* CdI2-type PtO<sub>2</sub>: DFT-LDA m<sub>h</sub>* (harmonic average over directions) 2.481 m_e
* PdNiGe<sub>2</sub> (space group Pmn2<sub>1</sub>), (100) slab, 3.6 Å thick film: GGA-PBEsol vacuum work function 4.78 eV
* ordered Si<sub>0.75</sub>Ge<sub>0.25</sub> (space group P-4m2): GGA-PBEsol Hill-averaged shear modulus G<sub>H</sub> 59.05 GPa, Young's modulus (Voigt–Reuss–Hill average) 144.6 GPa, mixing energy relative to Si and Ge in the Fd-3m structure 9.242 meV atom⁻¹, VRH Poisson's ratio 0.225, polycrystalline P-wave velocity 7.256 km/s, transverse elastic wave velocity in the polycrystal 4.325 km/s
* FePdSi<sub>4</sub> (space group R-3m), V<sub>Fe</sub><sup>0</sup> defect, 24-atom simulation cell, with respect to the elemental phases: GGA-PBEsol E<sub>form</sub> 2.03 eV
* Si<sub>3</sub>C (space group P-4m2): MEAM (force field) cell volume per atom 15.2 Å³/atom
* Pt<sub>3</sub>In<sub>7</sub> (space group Im-3m), Pt<sub>In</sub><sup>0</sup> defect (7-fold site), 40-atom simulation cell: GGA-PBEsol avg. 1NN radial relaxation around the defect (+ outward, − inward) -0.078 Å, largest atomic shift in the host crystal 0.223 Å
* ordered CsCl<sub>0.5</sub>Br<sub>0.5</sub> (space group R-3m), (10-10) slab, 7.4 Å thick film: r2SCAN+SOC (remark: doubtful: it includes the strain energy of another functional's geometry) surface energy 0.20 J/m²
* Sr<sub>2</sub>ZrSnO<sub>6</sub> (space group I4/m), (100) slab, 5.8 Å thick film: GGA-PBE theoretical E<sub>g</sub> 2.96 eV
* ZnO (space group P3m1), V<sub>Zn</sub><sup>0</sup> defect, 36-atom simulation cell: DFT-LDA avg. 1NN radial relaxation around the defect (+ outward, − inward) 0.197 Å, largest atomic shift in the host crystal 0.308 Å
* NiGe, film with its surfaces parallel to the (100) planes, around 8 angstroms thick, outermost germanium swapped out for silicon: r²SCAN (remark: doubtful) DOS near E<sub>F</sub> (about ±0.2 eV) 0.547 states/eV per atom
* CrI<sub>3</sub> (space group P3<sub>1</sub>12), two-dimensional crystal, number of layers: 1: DFT-LDA highest spin moment of any atom 3.363 μB
* CaPd<sub>5</sub> (space group P6/mmm): GGA-PBE heat of formation -0.36 eV/atom
* BiSb<sub>3</sub>Se<sub>2</sub>Te<sub>4</sub> (space group Pm): PBE+D3(BJ) theoretical smallest direct gap 0.222 eV
* Ta<sub>5</sub>Ge<sub>3</sub> (space group Fmmm), V<sub>Ge</sub><sup>0</sup> defect (9-fold site), 32-atom simulation cell, Ta-rich chemical potentials: PET-OMAD-S (machine-learned potential) E<sub>form</sub> 1.02 eV
* galena (PbS) (space group Fm-3m), (110) surface, 16.7 Å film: GGA-PBEsol surface energy 0.44 J/m²
* InGaSe2 (space group Cm), sheet, 2 layers: PBE+D3(BJ) ⟨d<sub>NN</sub>⟩ 2.531 Å, thickness d from the bottommost to the topmost atom 13.48 Å, avg. interlayer spacing 8.166 Å
* Ba2LaNbO6 (space group C2/m), (010) surface, 6.1 Å film: GGA-PBEsol surface energy 0.92 J/m²
* GeSiCSn (space group P3m1), neutral Sn vacancy, 36-atom cell, from the pure elements: GGA-PBE E<sub>form</sub> 2.96 eV
* ordered Ta<sub>0.5</sub>Nb<sub>0.5</sub>Se<sub>4</sub> (space group P422): PET-MAD-S 1.6 (machine-learned potential) cell volume per atom 23.0 Å³/atom
* Ti<sub>4</sub>MoN<sub>5</sub> (space group C2/m), V<sub>Ti</sub><sup>0</sup> defect (site 1 of 2), 30-atom simulation cell, with respect to the elemental phases: MACE-MPA-0 (machine-learned potential) E<sub>form</sub> 3.38 eV
* W2MoGe2Si4 (space group C2/m), (010) surface, 4.6 Å film: GGA-PBEsol DOS near E<sub>F</sub> (about ±0.2 eV) 0.572 states/eV per atom
* ordered Mg<sub>0.5</sub>Zn<sub>0.5</sub>F<sub>2</sub> (space group Cmmm): DFT-LDA cell volume per atom 10.7 Å³/atom
* CdZnCl4 (space group C2/m): PBE+D3(BJ) heat of formation -1.17 eV/atom
* ScAlO<sub>3</sub> (space group R3c): DFT-LDA m<sub>h</sub>* (harmonic average over directions) 1.074 m_e
* MoCoNi<sub>3</sub>Si<sub>7</sub> (space group R3m), Mo<sub>Si</sub><sup>0</sup> defect (site 7 of 7), 36-atom simulation cell: GGA-PBEsol DOS near E<sub>F</sub> (about ±0.4 eV) 0.460 states/eV per atom
* BiSbSe<sub>3</sub> (space group R3m), with -0.5% equibiaxial strain applied parallel to (0001): PBEsol+D3 theoretical HOMO-LUMO gap 0.040 eV
* Ta<sub>2</sub>PdS<sub>6</sub> (space group C2/m), V<sub>S</sub><sup>0</sup> defect (site 1 of 3), 27-atom simulation cell, with respect to the elemental phases: rev-vdW-DF2 E<sub>form</sub> 2.05 eV
* Al<sub>6</sub>As<sub>3</sub>PSb<sub>2</sub> (space group C2): GGA-PBEsol empirical Vickers hardness estimate 5.371 GPa, polycrystalline P-wave velocity 5.530 km/s, transverse elastic wave velocity in the polycrystal 3.084 km/s, Debye temperature (elastic) 352.1 K
* MoS2, neutral S-on-Mo antisite in a sheet, under +1.5% of biaxial strain in its plane, 36-atom cell: GFN1-xTB (tight binding) (remark: doubtful) theoretical maximum bandgap in the neighbourhood of the Fermi energy 0.761 eV
* Ga3AlP4 (space group Pmm2): GGA-PBEsol a-axis length 3.852 Å, cell length b 7.707 Å, unit-cell parameter c 5.440 Å
* HfTa<sub>2</sub>NbC<sub>4</sub> (space group I4/mmm), V<sub>Hf</sub><sup>0</sup> defect, 32-atom simulation cell, with respect to the elemental phases: MACE-MPA-0 (machine-learned potential) E<sub>form</sub> 5.94 eV
* ThSiO<sub>4</sub> (space group I4<sub>1</sub>/amd), (110) slab, 5.0 Å thick film: r²SCAN E<sub>vac</sub> − E<sub>VBM</sub> 7.07 eV